Crystal	Space group	System	Functional	Remark	Result
CdSb₂	I4₁22	-	MACE-MPA-0 (machine-learned potential)	-	formation energy 0.02 eV/atom
IrLiSe₂	R3̄m	+3% biaxial strain parallel to (112̄0), zero out-of-plane strain	DFT-r2SCAN	-	lowest optical phonon at the zone centre (negative if imaginary) -76.96 cm⁻¹
BaEu4Y	P4/mmm	-	DFT-r2SCAN	-	density of states within about 0.2 eV of the Fermi level 1.424 states/eV per atom; spin polarisation near the Fermi level 40.77 %; largest spin moment on one atom 7.538 μB
BaGe₂Se₈Sr₃	Pm	-	DFT (LDA)	doubtful: it includes the strain energy of another functional's geometry	formation energy -1.29 eV/atom